DFT results

| formula | symmetry | system | method | remark | result |
|---|---|---|---|---|---|
| Pt₄S₃Se₅ | - | In atom occupying a Pt lattice site (In_{Pt}) (site 3 of 4) in a sheet, 1 out of 12 | HSE | - | calculated maximum bandgap in the neighbourhood of the Fermi energy 1.827 eV; calculated occupied-unoccupied gap 0.000 eV |
| 4H-germanium carbide | - | neutral Ge on the C site (Ge_{C}) (site 1 of 2), 32-atom simulation cell | AM05 | - | calculated maximum bandgap in the neighbourhood of the Fermi energy 0.911 eV; calculated occupied-unoccupied gap 0.911 eV |
| LiRuBi2O6 | P21/c | neutral Li vacancy, 40-atom cell | HSE | not the ground state | calculated maximum bandgap in the neighbourhood of the Fermi energy 0.619 eV; calculated occupied-unoccupied gap 0.000 eV; total spin magnetic moment of the cell 11 μB; largest on-site spin moment 2.037 μB |
| Ag₂TeS | No. 7 | - | r²SCAN+SOC | - | calculated maximum bandgap in the neighbourhood of the Fermi energy 0.528 eV; calculated occupied-unoccupied gap 0.528 eV |
| Ca2Al2O5 | Ima2 | Co substituting for Al (4-fold site), 1 in 8 | DD-RSH-CAM | - | calculated maximum bandgap in the neighbourhood of the Fermi energy 6.126 eV; calculated occupied-unoccupied gap 6.126 eV; total spin magnetic moment of the cell 4 μB; largest on-site spin moment 3.313 μB |
| In₃Ga₃AlAs₇ | No. 1 | neutral As on the In site (As_{In}) (site 2 of 3), 28-atom simulation cell | HISS | - | calculated maximum bandgap in the neighbourhood of the Fermi energy 0.543 eV; calculated occupied-unoccupied gap 0.543 eV |
| AgGaPtO₄ | No. 74 | Cd atom occupying an Ag lattice site (Cd_{Ag}), 1 out of 4 | HSE | - | calculated maximum bandgap in the neighbourhood of the Fermi energy 1.530 eV; calculated occupied-unoccupied gap 0.000 eV; total spin magnetic moment of the cell 1 μB; largest on-site spin moment 0.285 μB |
| tetragonal YOCl | P4/nmm | - | AM05 | - | calculated maximum bandgap in the neighbourhood of the Fermi energy 5.019 eV; calculated occupied-unoccupied gap 5.019 eV |